Calculated properties

Crystal, Case, Theory, Remark, Result
"hydroxylated monoclinic HfO2(001), with 7.6 bridging OH per nm²", "reaction O-H* + AlMe2(OiPr) → O-AlMe(OiPr)* + CH4 (first ligand exchange), 1.06 nm² cell", HSE06-D3(BJ)//r²SCAN+rVV10, -, calculated E_LUMO − E_HOMO of the thin slab before the step (surface states counted) 5.93 eV; highest occupied level of the slab relative to the vacuum level before the reaction -7.85 eV; vacuum-referenced LUMO level of the slab prior to the reaction -1.92 eV; calculated band gap of the thin slab at the transition state (surface states included) 5.73 eV; calculated electronic gap of the thin slab model with its surface states following the reaction and release of any volatile product 5.58 eV; position of the slab's highest filled level on the vacuum scale following the reaction and release of any volatile product -6.95 eV
amorphous Si3N4 with 4.3 F and 4.3 NH per nm², "etch step (*N)SiF3 + HF(g) → *NH + SiF4(g) (HF breaking the last Si-N back bond; once the site has reacted with 2 HF), at the Si that starts bonded to F at 1.57, F at 1.58, F at 1.58 and N at 1.67 Å, whose 1.67 Å bond breaks, 1.16 nm² cell", HSE06-D3(BJ)//r²SCAN+rVV10, "one patch of a glass that a learned potential made; one site of one small amorphous model; the surface is metastable, as it has a lower form", "calculated thin-slab energy gap before the reaction step, taking surface states into account 5.08 eV; highest occupied level of the slab relative to the vacuum level before reaction -6.86 eV; E_LUMO − E_vac of the slab before reaction -1.79 eV"
"Si(110), with one H on each top Si atom", "etch step (*Si)(*SiH)SiCl2 + HCl(g) → (*Si)SiCl3 + *SiH2 (HCl breaking the Si-Si chain bond; once the site has reacted with 1 HCl), 1.25 nm² cell", HSE06-D3(BJ)//r²SCAN+rVV10, "its k-points omit Γ, so the gap may be too wide", "calculated thin-slab energy gap before the reaction step, taking surface states into account 2.47 eV; highest occupied level of the slab relative to the vacuum level before reaction -5.81 eV; E_LUMO − E_vac of the slab before reaction -3.34 eV; calculated thin-slab band gap including surface states at the transition state 2.12 eV; calculated post-reaction thin-slab bandgap (products adsorbed, surface states included) 2.11 eV"
bare anatase TiO2(101), "etch step Br2(g) → Br (on 1 O) + Br (on 1 Ti) (Br2 breaking its Br-Br bond), 1.16 nm² cell", HSE06-D3(BJ)//r²SCAN+rVV10, -, "calculated thin-slab energy gap before the reaction step, taking surface states into account 4.04 eV; highest occupied level of the slab relative to the vacuum level before reaction -8.58 eV; E_LUMO − E_vac of the slab before reaction -4.54 eV; calculated thin-slab band gap including surface states at the transition state 2.20 eV; calculated post-reaction thin-slab bandgap (products adsorbed, surface states included) 2.76 eV"